{"compound": "NiAg2Cu2Ir2", "space_group": "P1", "system": "P1 order with 68% unlike pairs", "method": "HSE12s", "remark": "doubtful: it includes the strain energy of another functional's geometry", "configurational energy relative to the ordered Cm structure containing 82% unlike pairs [meV atom⁻¹]": -54.53}
{"compound": "YSO", "space_group": "P1", "method": "DFT-LDA", "remark": "doubtful: it includes the strain energy of another functional's geometry", "configurational energy relative to the ordered Cm structure containing 82% unlike pairs [meV atom⁻¹]": -156.3}